DFT results

At the HSE06 on r2SCAN geometries level, an H atom (neighbours Ga at 1.67 Å (which has 5 O), Zn at 1.79 Å (3 O); nearest O at 2.52 and 2.63 Å) at an O vacancy holding one H (charge +1; as H on metal; the missing O was bonded to 1 In, 1 Ga and 2 Zn; nearest metals Ga at 1.9 Å, In at 2.2 Å, Zn at 2.3 Å, Zn at 2.5 Å and Zn at 3.6 Å) in amorphous InGaZnO4 (cooled at 270 K/ps) (remark: such values missed their lab check, which had only other elements; a learned potential made the glass; includes a lasting rearrangement of the glass) shows a C_Q (e²qQ/h) of ²H of 0.077 MHz and an EFG asymmetry parameter η of 0.08.